Simulation summary

Ge (Fd-3m) with P on 3.12% of the Ge sites (1.4×10²¹ cm⁻³), periodic array of neutral dopants, at the undoped r2SCAN lattice, no spin-orbit coupling, conduction band edge taken at L by r²SCAN (remark: the same calculation in HSE06 missed its lab check; the band edge that is followed isn't the host's outermost in this method) → calculated change in the band gap (undoped host with as many electrons in jellium) -0.012 eV
β-Si3N4(0001) surface with 6.0 NH2 and 6.0 NH groups per nm², N atom (in C4H14HfN3; bonded to 2 H and Hf; accepting an H bond from N) of the adsorbed product of the step N-Hf(NMe2)3* + NH3 → N-Hf(NH2)(NMe2)2* + HNMe2 (earlier: Hf(NMe2)4 binds at N-H and loses NMe2 as HNMe2), 0.67 nm⁻² coverage by PBEsol ΔSCF on r²SCAN+rVV10 geometries (remark: not checked against measurements; the product may have lower forms) → core-level N 1s binding-energy shift (relative to N bonded to 3 H in gaseous NH3) -4.28 eV
NiAl [Pm-3m, #221], random distribution of interstitial carbon, defect-to-lattice-site ratio 2.8:100, initialized at the site selected by a machine-learned force field by r²SCAN on PBEsol geometries (remark: the interstitials may not be on their most stable site; many interstitials left their starting site) → density of states at the Fermi level 0.35 states/(eV atom)
α-quartz SiO2 [P3221], interstitial Ag, net spin 1 μB at charge 0 and 0 μB at charge -1, in a metastable form at charge 0 by HISS (remark: one charge is never the lowest (negative U); such values missed their lab check) → emission width at 0 K (electron capture at charge 0) 0.65 eV, emission width at 0 K (hole capture at charge -1) 0.61 eV
a-Si2N2O, reaction Si-N + H2O → Si-OH + H-N of one molecule with one Si-N bond, in the transition state of attack at Si bonded to 4 N, leaving N bonded to 3 Si at 89° and 156° to the reacting bond, a single 1.88 Å bond selected for low TS energy by r²SCAN+rVV10 (remark: a learned potential made the glass; other bonds change too) → distance from the attacked Si to the leaving N 2.35 Å, distance from the attacked Si to the molecule's O 1.70 Å, distance from the molecule's O to the transferred H 0.97 Å, distance from the leaving N to the transferred H 2.15 Å
the aqueous equilibrium [Zn(H2O)6]²⁺ + NO2⁻ ⇌ [Zn(NO2)(H2O)4]⁺ + 2 H2O, ligand, in any protonation state: nitrite by PBE0-D3(BJ)/SMD//B3LYP-D4 with 12 explicit outer waters (remark: the same calculation in ωB97M-V/SMD missed its lab check; the method's mean absolute error on like measurements is 2.2 log units) → log10 of the binding constant at 25 °C 4.7
InGaZnO4 (amorphous, low density, 5.53 g/cm³), Ga atom (bonded to 4 O at 1.81 to 1.88 Å) (the higher in coupling of 2 such), quenched, defect-free, sample ID 8 by LAK on r²SCAN geometries (remark: such values missed their lab check; a learned potential made the glass) → quadrupole coupling C_Q of ⁷¹Ga 18.9 MHz
non-crystalline In-Zn oxide of metal composition In:Zn = 2:1, O atom (bonded to 3 In at 2.06 to 2.11 Å), quenched, defect-free, sample ID 1 by HSE06 on r²SCAN geometries (remark: such values missed their lab check; a learned potential made the glass; the sign means little, as η is near 1) → quadrupole coupling C_Q of ¹⁷O -4.48 MHz
(-111)-oriented monoclinic HfO2 after surface hydroxylation (2.3 × 10¹⁴ terminal and 2.3 × 10¹⁴ bridging OH groups/cm²), C atom (bonded to 3 C and Hf; one of 2 alike) of intact adsorbed Hf(MeCp)2Me(OMe), 0.76 nm⁻² coverage by r²SCAN+rVV10 → shortest bond length C-C 1.41 Å, longest bond length C-C 1.49 Å, bond length C-Hf 2.61 Å, height above the adsorbate-free surface's top heavy atom 2.6 Å
amorphous In-Ga oxide (In:Ga = 3:1), O atom (bonded to 4 In at 2.03 to 2.19 Å), defect-free, quenched sample 2 by r²SCAN (remark: such values missed their lab check; a learned potential made the glass) → quadrupole coupling C_Q of ¹⁷O 1.94 MHz, field-gradient asymmetry η 0.77
reaction HMe-amd* → Me-amd* + H* on Ni/Si-terminated NiSi(111), HMe-amd: N,N'-dimethylacetamidine, Me-amd: N,N'-dimethylacetamidinate by r²SCAN+rVV10//rev-vdW-DF2 (remark: the same calculation in rev-vdW-DF2 missed its lab check) → activation barrier from the adsorbed reactant 0.76 eV, energy of the transition state relative to the gas-phase reactant -2.06 eV
the Σ75 (7-51)[11-2] symmetric tilt grain boundary in rock-salt ZrN by r²SCAN (remark: not checked against measurements) → work of separation 3.02 J/m²
Ar–Ca pair (neutral atoms, isolated), lowest-energy state found, zero impact parameter, as a function of c.m. collision energy by scalar-relativistic PBE0 (remark: not checked against measurements) → distance of closest approach (at 1000 eV) 0.4671 Å, distance of closest approach (at 3000 eV) 0.303 Å
saddle point for the gas-phase SiH3N(CH3)2 + BCl3 → SiH2ClN(CH3)2 + BHCl2 ligand-exchange reaction, singlet pathway by ωB97X-D3(BJ) → magnitude of the imaginary frequency 163 cm-1, Si-B distance (additional bond between the two reactants) 2.52 Å, Si-B Mayer bond order (additional bond between the two reactants) 0.14, total Hirshfeld charge on the first reactant's atoms 0.25 e
amorphous oxide with a metal composition of In:Ga:Zn = 1:2:1, O atom (bonded to 2 In and 1 Zn at 1.92 to 2.10 Å), quenched, defect-free, sample ID 4 by r²SCAN (remark: such values missed their lab check; a learned potential made the glass) → quadrupole coupling C_Q of ¹⁷O 5.56 MHz, field-gradient asymmetry η 0.41
alpha-Al2O3, Rh replacing Al (Rh(Al)), overall spin moment 1 μB when the defect charge is -1, 2 μB when it is -2 by HSE06 → transition level above valence band (-1/-2) 6.17 eV, transition level below conduction band (-1/-2) 1.94 eV
B-O bond-breaking step in the etching of borosilicate glass by aqueous F⁻ (cluster model B(OH)F-OSi(OH)3), 3 added explicit waters, c(etchant) = 1 mol/L, associative path instead of the lowest path located by ωB97M-V/SMD//B3LYP-D4 (remark: this method missed its lab check) → Gibbs energy barrier at 25 °C (largest rise from the reactants or any minimum reached first) 101.8 kJ/mol
AlN(0001), with NH2 on three in four of the top Al atoms and NH3 on the rest, carrying the product of Ru(tmm)(CO)3 → Ru(tmm)(CO)2* + CO, H2 adsorbed, 1.00 nm² cell by HSE06-D3(BJ)//r²SCAN+rVV10 (remark: not checked against measurements; the polar slab has an unscreened field; the precursor's own reaction is doubtful) → molecular adsorption energy (negative if bound) -0.09 eV
anion fragmentation (HfCl2(OH)⁻ → HfCl2 + OH⁻, gas phase) by ωB97M-V//ωB97X-D3(BJ) (remark: not checked against measurements) → dissociation energy at 0 K 4.89 eV
C [Fd-3m, #227], Ti solute atom at an C lattice site, coherent TB on (111),, net charge 0 e by HSE06 on r²SCAN geometries (remark: not checked against measurements) → segregation energy (on the site nearest the fault plane, negative if bound) -0.178 eV, segregation energy (on the lowest site near the fault, negative if bound) -0.469 eV
gas-phase dissociative electron attachment e⁻ + RuCp(allyl)(CO) → RuCp(allyl)⁻ + CO by r²SCAN-D4//ωB97X-D3(BJ) (remark: not checked against measurements) → thermochemical threshold energy at 0 K 1.66 eV
h-AlN (layers fixed flat) with 16.7% B on the cation sublattice in fully substituted c-axis columns, fully relaxed Al40B8N48 supercell by r²SCAN (remark: the same calculation in HSE06 missed its lab check) → calculated band gap (counting any defect levels) 2.92 eV
SiF2CH3(ads) → CH3(ads) + SiF2(ads) on RhSi(011) with Si termination, MnP structure type, axes b < a < c by rev-vdW-DF2 (remark: this method missed its lab check) → activation barrier from the adsorbed reactant 0.60 eV
chlorine adatom on molybdenum (110) by r²SCAN+rVV10 (remark: not checked against measurements) → adsorption energy from the free atom (negative if bound) -4.565 eV
initially bare Si0.5Ge0.5(100), with buckled dimers (p(2×2)), after adsorbing 8.2 F per nm², removal of one surface atom as GeF4(g), 1.23 nm² cell by rev-vdW-DF2//r²SCAN+rVV10 (remark: not checked against measurements; a rebuilt layer, which a real surface needn't reach; an upper bound; one random arrangement of the alloy) → removal energy (at the easiest site found, with any ligands taken from the surface) 5.83 eV
RhAl [Pm-3m], free-standing 0.82 nm diameter [100] nanowire, 12 atoms per repeat, as Al6Rh6, 300 K, current along the wire, by projection on atomic spheres by r²SCAN → share of the ballistic conductance (on the undercoordinated atoms) 85.0 %
a Si dangling bond (backed by three C) near the interface of SiO2 on the polar faces of 4H-SiC, 0.8 Å into the 4H-SiC from interface 1, the Si face, (0001), of 4H-SiC against SiO2, total charge 0, reaction: Si• + HF → Si-F + H by HISS (remark: one path at one site in one model; the released atom ends up bonded, not free; not checked against measurements) → reaction energy (final less initial state) -1.90 eV
clean W(110), surface W atom (bonded to H and 10 W; level with the adsorbate-free surface's top heavy atom; one of 3 alike) beside reacted HF (split into F (on W) and H (on W)), 0.88 nm⁻² coverage by r²SCAN ΔSCF on r²SCAN+rVV10 geometries (remark: its lab check passed, but had no case like this; other products may be lower) → core-level W 4f7/2 binding energy (from the Fermi level, calibrated to one measured line) 31.21 eV, core-level W 4f7/2 binding-energy shift (relative to the substrate's own line) -0.18 eV, initial-state part of the W 4f7/2 shift (relative to the substrate's own line) -0.01 eV, final-state (screening) part of the W 4f7/2 shift (relative to the substrate's own line) -0.17 eV
amorphous oxide with a metal composition of In:Ga:Zn = 3:1:1, In atom (bonded to 6 O; 3.91 Å from the defect) at interstitial H (charge -1; as H on metal; nearest metals In at 1.9 Å, In at 2.1 Å, In at 2.9 Å, In at 3.2 Å and In at 3.7 Å) by LAK on r²SCAN geometries (remark: such values missed their lab check, which had only other elements; a learned potential made the glass; usually not the lowest form at this charge; includes a lasting rearrangement of the glass; the sign means little, as η is near 1) → quadrupole coupling C_Q of ¹¹⁵In 134 MHz
gas-phase ion-pair formation e⁻ + SiMe2(OEt)2 → SiMe2(OEt)⁺ + OEt⁻ + e⁻ by r²SCAN-D4//ωB97X-D3(BJ) (remark: not checked against measurements) → thermochemical threshold energy at 0 K 9.31 eV
B–Cd pair (neutral atoms, isolated), CM-frame energies, classical scattering off the repulsive wall of the lowest electronic state found by scalar-relativistic r²SCAN (remark: not checked against measurements) → momentum-transfer cross section (at 100 eV) 2.48 Å², momentum-transfer cross section (at 300 eV) 1.42 Å², momentum-transfer cross section (at 1000 eV) 0.658 Å², momentum-transfer cross section (at 3000 eV) 0.281 Å²
the gas-phase reaction SnCl3(OiPr) → SnCl3(OH) + propene by PBE0-D3(BJ) → magnitude of the transition state's imaginary frequency 1342 cm-1, C-H distance in the transition state (breaking bond) 1.272 Å, O-C distance in the transition state (breaking bond) 2.104 Å, O-H distance in the transition state (forming bond) 1.379 Å